Calculated properties

compound, case, theory, remark, ΔE vs. bulk rutile (P42/mnm) + free O2 at 0 K [meV per cation], bulk energy of the corresponding polymorph with respect to rutile (P42/mnm) [meV per cation]
freestanding anatase-phase (I41/amd) TiO2 nanosheet with (101) faces and 4 cation layers, "2×1 surface supercell (39 Å²), each surface carrying 2 additional O as peroxo species", LDA on r2SCAN+rVV10 geometries, not checked against measurements; these methods wrongly put other TiO2 phases below rutile, 233.7, -35.8